{"formula": "InSb-IV", "sg": "Cmcm, orthorhombic", "xc": "r2SCAN+rVV10", "total magnetic moment per atom [Bohr magnetons per atom]": 0.00}
{"formula": "NiPtRh2O6", "sg": "R3", "case": "(10-17) surface", "xc": "r2SCAN+U", "remark": "may be polar", "surface energy [J/m^2]": 1.71}
{"formula": "monoclinic Cu2HgGeSeS3", "sg": "Cm, monoclinic", "xc": "DFT-HSE06", "computed minimum direct band gap [eV]": 0.94}
{"formula": "monoclinic (NO2)B2F7", "sg": "C2/c, monoclinic", "xc": "the Bethe-Salpeter equation for an X-ray absorption spectrum (on r2SCAN's bands)", "σ_abs at the first O K-edge XAS peak (BSE) [Mb]": 7.72}